Calculations on MnS2 [R-3m] ((0001)-plane biaxial strain: +3.6%) with HSE06 hybrid DFT yield a maximum local spin moment of 3.547 Bohr magnetons. Experiment gives unstrained MnS2 (Pa-3) an ordered moment of 5 μB (for Mn, 4.2 K).
Calculations on LaNiIn3 [I-4m2] with r2SCAN meta-GGA (remark: without LO-TO splitting) yield a maximum zone-center phonon frequency (no LO-TO splitting) of 188 1/cm.